With r²SCAN+D3(BJ), we obtain for InAlGaN$_3$ (Cc, #9) an ε$_s$ of 10.2.
With PBEsol, we obtain for Cu replacing Zn (Cu$_{\mathrm{Zn}}$) in ordered Cd$_{0.5}$Zn$_{0.5}$S$_{0.5}$Se$_{0.5}$ (Pmm2, #25) (in-plane biaxial strain of +0.75%, (100)-oriented ({100} in the tetragonal setting), 1 of 8 sites doped) a cell parameter a of 3.944 angstrom, a unit-cell parameter b of 4.085 angstrom, a c-axis lattice parameter of 5.830 angstrom, an average distance from the dopant site to its 4 nearest neighbors of 2.346 angstrom and a volume change per atom of -0.617 %.
Calculations on a (110) film of MoNiSi (film thickness ~10 Å, plane indexed on the ordered lattice, Cr replacing the outermost Mo atoms) with PBE yield a work function φ of 4.53 eV.
Calculations on the (100) ordered NiGe$_{0.5}$Si$_{0.5}$ surface (Pmn2$_1$, #31) (10.2 Å slab) with PBE yield a work function φ of 4.67 eV.
With PET-OMat-S+D3(BJ) (machine-learned potential), we obtain for Ca6N2SbAs (Fm-3m) a ΔH$_f$ of -1.21 eV/atom.
With Buckingham (force field), we obtain for the (010) TiO$_2$ surface (Pnma, #62) (5.7 Å slab) a specific surface energy of 0.71 J m⁻². As measured, TiO2 (rutile, P42/mnm) has a mean surface energy of 2.2 J/m² (anhydrous surface).
With MACE-MPA-0 (machine-learned potential), we obtain for the (001) α-Al surface (16.1 Å slab) a specific surface energy of 1.00 J m⁻². Measurements on Al (Fm-3m) find a mean surface energy of 0.98 J/m² (crystal-vapor).
With r²SCAN+SOC, we obtain for a (101) film of MoCo (about 8 Å thick ({111} on the underlying cubic axes), with Ni for the outermost Co) a N(E) within ~0.2 eV of E$_F$ of 0.772 states/eV per atom.
Calculations on the (100) surface of HfGeO4 (Cmmm) (13.2 Å film) with r²SCAN yield a calculated minimum direct energy gap of 1.788 eV.
With LDA, we obtain for the neutral S vacancy (V$_{\mathrm{S}}$) in KBiS$_2$ (R$\bar{3}$m, #166) (28-atom supercell, elemental reference states) (remark: doubtful: it includes the strain energy of another functional's geometry) a formation energy E$_f$ of 2.34 eV.
Calculations on ordered HgSe$_{0.5}$S$_{0.5}$ (P$\bar{4}$m2, #115) with SevenNet-0 (machine-learned potential) yield a volume per atom of 28.9 A^3/atom.
Calculations on O replacing N (O$_{\mathrm{N}}$) (next to 1 In, 2 Sc and 3 Y) in ordered YSc$_{0.5}$In$_{0.5}$N$_2$ (I$\bar{4}$m2, #119) (sublattice concentration 1/16) with PBE yield a cell parameter a of 4.783 angstrom, a c-axis lattice parameter of 9.499 angstrom, an average distance from the dopant site to its 6 nearest neighbors of 2.437 angstrom and a volume change per atom of -0.070 %.
With PBEsol, we obtain for the (100) FeB-type TiSi surface (9.6 Å slab) (remark: doubtful: it includes the strain energy of another functional's geometry) a specific surface energy of 2.77 J m⁻².
With PBE+D3, we obtain for the (010) surface of Ga3AlS6 (Cm) (7.3 Å film) (remark: doubtful: it includes the strain energy of another functional's geometry) a specific surface energy of 0.55 J m⁻².
With r²SCAN, we obtain for ordered Hf$_{0.5}$Zr$_{0.25}$Ti$_{0.25}$O$_2$ (C222, #21) a conduction-band effective mass of 0.97 m_e.
Calculations on the neutral Ti vacancy (V$_{\mathrm{Ti}}$) (site 1 of 3) in HfTi$_5$N$_6$ (P$\bar{3}$m1, #164) (supercell of 48 atoms) with PBEsol yield an average nearest-neighbor outward relaxation at the defect site of 0.069 angstrom and a greatest distance moved by any host atom of 0.088 angstrom.